Q: What does LDA+SOC give for CrCo$_3$ (P6$_3$/mmc, No. 194)?
A: The N(E) within ~0.2 eV of E$_F$ is 1.202 states/eV per atom and the largest local magnetic moment (spin contribution) is 0.001 μB.

Task: estimate the OFR2 result for the (110) surface of ZrSnTe4 (Imma) (14.0 Å film).
Answer: N(E) within ~0.2 eV of E$_F$ 0.292 states/eV per atom

Q: What does DFT-r2SCAN give for L21 TiMn$_2$Al (remark: doubtful)?
A: The N(E) within ~0.2 eV of E$_F$ is 0.543 states/eV per atom, the Fermi velocity averaged over the Fermi surface is 2.886 10⁵ m/s, the spin polarization near the Fermi level is 12.81 % and the largest local magnetic moment (spin contribution) is 2.438 μB.

Q: What does r2SCAN+rVV10 give for the (110) surface of MgRuCoGe (F-43m) (14.6 Å film)?
A: The N(E) within ~0.2 eV of E$_F$ is 0.628 states/eV per atom.

Task: estimate the SOGGA result for Mg$_3$Y$_3$Rh$_2$Zn (P$\bar{6}$2m, No. 189).
Answer: N(E) within ~0.2 eV of E$_F$ 0.636 states/eV per atom

Task: estimate the r2SCAN+rVV10 result for Ti$_4$NiGaN$_2$(11$\bar{2}$0) surface (P$\bar{6}$m2, No. 187) (5.9 Å thin film).
Answer: N(E) within ~0.2 eV of E$_F$ 0.611 states/eV per atom

Task: estimate the DFT (LDA) result for ThNiSi(110) surface (I4$_1$md, No. 109) (4.3 Å thin film).
Answer: N(E) within ~0.2 eV of E$_F$ 0.728 states/eV per atom

Q: What does DFT-PBEsol give for the (100) surface of Sr2Ni3 (Immm) (4.2 Å film)?
A: The N(E) within ~0.2 eV of E$_F$ is 1.449 states/eV per atom.

Task: estimate the DFT (LDA) result for a (0001)-oriented film of Pt$_2$Au (around 14 Å thick, {111} surface in the parent cubic setting, substitutional Ir on the outermost Pt sites).
Answer: N(E) within ~0.2 eV of E$_F$ 1.696 states/eV per atom

Q: What does DFT-PBEsol give for ScZrBi (P4/nmm, No. 129)?
A: The N(E) within ~0.2 eV of E$_F$ is 0.920 states/eV per atom, the polycrystalline shear modulus in the Voigt-Reuss-Hill approximation is 29.11 GPa, the isotropic Young's modulus in the Voigt–Reuss–Hill (VRH) scheme is 78.27 GPa, the elastic stiffness constant C$_{11}$ is 97.19 GPa, the elastic stiffness constant C$_{12}$ is 75.85 GPa and the elastic stiffness constant C$_{13}$ is 65.52 GPa.

Task: estimate the DFT-PBEsol result for LaZn$_2$GaGe(010) surface (Imm2, No. 44) (8.6 Å thin film) (remark: doubtful).
Answer: N(E) within ~0.2 eV of E$_F$ 0.506 states/eV per atom

Task: estimate the DFT-HSE06 result for a (010)-oriented film of PbO$_2$ (plumbic oxide) (thickness ≈ 15 Å, Se substituted for the outermost O).
Answer: N(E) within ~0.2 eV of E$_F$ 0.090 states/eV per atom

Q: What does rev-vdW-DF2 give for HfVGe(100) surface (P4/nmm, No. 129) (14.6 Å thin film)?
A: The N(E) within ~0.2 eV of E$_F$ is 0.686 states/eV per atom.

Q: What does DFT-r2SCAN give for the (11-20) surface of CoPt2Pd (R-3m) (4.1 Å film)?
A: The N(E) within ~0.2 eV of E$_F$ is 0.999 states/eV per atom, the spin polarization near the Fermi level is -64.45 % and the largest local magnetic moment (spin contribution) is 2.255 μB.

Q: What does DFT-r2SCAN give for HfPd$_2$In(110) surface (P4/mmm, No. 123) (7.1 Å thin film)?
A: The N(E) within ~0.2 eV of E$_F$ is 0.599 states/eV per atom.

Task: estimate the DFT-PBEsol result for TaMoN(110) surface (P4/nmm, No. 129) (8.7 Å thin film).
Answer: N(E) within ~0.2 eV of E$_F$ 0.476 states/eV per atom

Task: estimate the DFT-r2SCAN result for Gd$_2$AgZn(110) surface (P4/mmm, No. 123) (10.1 Å thin film).
Answer: N(E) within ~0.2 eV of E$_F$ 0.914 states/eV per atom, spin polarization near the Fermi level 24.38 % and largest local magnetic moment (spin contribution) 7.040 μB

Q: What does MS1 give for tetragonal cerium dicarbide(110) surface (7.9 Å thin film) (remark: doubtful: the average over energy may be far from the value at the Fermi level itself, and can even change the other way)?
A: The N(E) within ~0.2 eV of E$_F$ is 1.687 states/eV per atom.

Task: estimate the DFT-r2SCAN result for SrZn$_2$InGa(010) surface (Imm2, No. 44) (8.7 Å thin film).
Answer: N(E) within ~0.2 eV of E$_F$ 0.426 states/eV per atom

Q: What does HSE12s give for a (010)-oriented film of CaIr$_2$B$_2$ (thickness ≈ 9 Å, Sr substituted for the outermost Ca)?
A: The N(E) within ~0.2 eV of E$_F$ is 0.329 states/eV per atom.

Q: What does DFT-PBEsol give for Ba$_2$NiZn (R3m, No. 160)?
A: The N(E) within ~0.2 eV of E$_F$ is 0.769 states/eV per atom, the Fermi velocity averaged over the Fermi surface is 3.163 10⁵ m/s, the polycrystalline shear modulus in the Voigt-Reuss-Hill approximation is 6.88 GPa, the isotropic Young's modulus in the Voigt–Reuss–Hill (VRH) scheme is 18.33 GPa, the elastic stiffness constant C$_{11}$ is 40.51 GPa and the elastic stiffness constant C$_{12}$ is 21.53 GPa.

Q: What does r2SCAN+D3(BJ)-ATM give for Ta$_5$Rh(110) surface (P4/mmm, No. 123) (9.2 Å thin film)?
A: The N(E) within ~0.2 eV of E$_F$ is 0.935 states/eV per atom.

Q: What does r2SCAN+rVV10 give for ScFe$_6$Ge$_4$(0001) surface (R$\bar{3}$m, No. 166) (19.6 Å thin film) (remark: not the ground state)?
A: The N(E) within ~0.2 eV of E$_F$ is 0.483 states/eV per atom, the spin polarization near the Fermi level is -6.66 % and the largest local magnetic moment (spin contribution) is 2.905 μB.

Q: What does N12 give for a (100)-oriented film of CaPd$_2$InGa (roughly 9 angstroms thick, using the ordered phase's crystallographic axes, outermost gallium atoms replaced by aluminum)?
A: The N(E) within ~0.2 eV of E$_F$ is 0.515 states/eV per atom.

Task: estimate the r2SCAN+D3(BJ) result for V$_4$AgS$_8$(001) surface (I$\bar{4}$m2, No. 119) (14.4 Å thin film).
Answer: N(E) within ~0.2 eV of E$_F$ 0.340 states/eV per atom, spin polarization near the Fermi level 70.16 % and largest local magnetic moment (spin contribution) 1.570 μB

Q: What does DFT-PBEsol give for the (11-20) surface of RhCo5Ni (R3m) (6.3 Å film)?
A: The N(E) within ~0.2 eV of E$_F$ is 1.244 states/eV per atom, the spin polarization near the Fermi level is -57.35 % and the largest local magnetic moment (spin contribution) is 1.968 μB.

Task: estimate the DFT-r2SCAN result for Au$_4$InSi(100) surface (P$\bar{1}$, No. 2) (8.9 Å thin film) (remark: doubtful: the cells may differ in a second way, such as a distortion that only some of them made, so their differences needn't come from the stated change).
Answer: N(E) within ~0.2 eV of E$_F$ 0.329 states/eV per atom

Task: estimate the DFT (LDA) result for the (11-20) surface of LaScNi2Ga2 (P-3m1) (8.5 Å film).
Answer: N(E) within ~0.2 eV of E$_F$ 0.963 states/eV per atom

Q: What does DFT-PBEsol give for Co$_4$Pd$_2$Ni(11$\bar{2}$0) surface (R3m, No. 160) (6.4 Å thin film)?
A: The N(E) within ~0.2 eV of E$_F$ is 1.134 states/eV per atom, the spin polarization near the Fermi level is -69.45 % and the largest local magnetic moment (spin contribution) is 2.020 μB.

Task: estimate the DFT (LDA) result for a (110)-oriented film of Pd$_2$AuZn (roughly 9 angstroms thick).
Answer: N(E) within ~0.2 eV of E$_F$ 0.256 states/eV per atom

Q: What does DFT-r2SCAN give for the (101) surface of La2BiTe (I41/amd) (11.6 Å film)?
A: The N(E) within ~0.2 eV of E$_F$ is 0.438 states/eV per atom.

Q: What does HISS give for the (001) surface of BaCuSi (P213) (9.8 Å film)?
A: The N(E) within ~0.2 eV of E$_F$ is 0.461 states/eV per atom.